Computed values

vanadium aluminium carbide MAX phase (P63/mmc), Al-site Cr (Cr(Al)), doped with 12.5% chromium / GGA-PBEsol / density of states within about 0.4 eV of the Fermi level 0.589 states/eV per atom / spin polarisation near the Fermi level 0.50 %
TaNb4Si3 (C2/c), Si-site Ga (GaSi) (next to 8 Nb and 2 Si), substitution level 1/12 / GGA-PBEsol / density of states within about 0.4 eV of the Fermi level 0.558 states/eV per atom
Ti2InN MAX phase, In-site Hf (HfIn), doped with 25% hafnium / AM05 / density of states within about 0.4 eV of the Fermi level 0.655 states/eV per atom
Hf2RhNiCu2Al2 (P-4m2) / vdW-DF2 / density of states within about 0.4 eV of the Fermi level 0.525 states/eV per atom